DFT results

Calculations on rhombohedral Pb₂Zn₃S₄Se [R3m] with PBEsol yield a cell volume per atom of 24.8 Å^3/atom.